Mg2Zn2S3Se (R3m, No. 160)
functional: PBEsol
volume: 21.6 Å³/atom

IrAgCu2Ga4 (P3m1)
functional: SCAN
remark: doubtful: it includes the strain energy of another functional's geometry
energy of formation: -0.18 eV/atom

YPb3 (Pm-3m, No. 221), in the CaPb3 lattice
functional: HSE06
calculated band gap: 0.00 eV
experimental value: unstrained YPb3 (L1_2, Pm-3m): band gap 0 eV (a metal, no gap)

Ca8Ir (Fm-3m)
functional: PBEsol
remark: without LO-TO splitting
top optical phonon: 228 cm-1